{"formula": "MnSeTe", "sg": "P21/c", "xc": "LAK", "density of states within about 0.4 eV of the Fermi level [states/eV per atom]": 0.471, "spin polarisation near the Fermi level [%]": 17.97, "largest spin moment on one atom [μB]": 3.946}
{"formula": "InGaP2", "sg": "P3m1", "xc": "DFT-PBEsol", "lowest optical phonon at the zone centre (negative if imaginary) [cm⁻¹]": 59.69}
{"formula": "ZrHf2C2Si", "sg": "P3m1", "case": "-2.4% biaxial strain in the (0001) plane", "xc": "PET-OMat-S (machine-learned potential)", "volume [Å³/atom]": 14.4}
{"formula": "NbO10Ta3", "sg": "Pm, No. 6", "case": "ε_biax = +2.4% in the (001) plane", "xc": "DFT-PBE", "theoretical band gap [eV]": 2.69}
{"formula": "AlN3ScY", "sg": "C2/m, No. 12", "case": "pressurized to 3 GPa", "xc": "DFT-PBEsol", "remark": "doubtful: the gap is so narrow that the bands may be inverted", "hole mass (harmonic mean over directions) [m_e]": 0.395}
{"formula": "Mg3Ge", "sg": "P63/m", "xc": "DFT-PBEsol", "volume [Å³/atom]": 20.4}
{"formula": "Se5Ta2Te3W2", "sg": "P3m1, No. 156", "xc": "optB88-vdW", "remark": "doubtful: the average over energy may be far from the value at the Fermi level itself, and can even change the other way", "density of states within about 0.4 eV of the Fermi level [states/eV per atom]": 0.413}
{"formula": "NbTe4W", "case": "sheet, in-plane ε_xx = ε_yy = -1%", "xc": "DFT-r2SCAN", "density of states within about 0.2 eV of the Fermi level [states/eV per atom]": 0.287, "energy relative to the unstrained cell [meV/atom]": 2.950, "mean in-plane stress, positive in tension [N/m]": -1.222}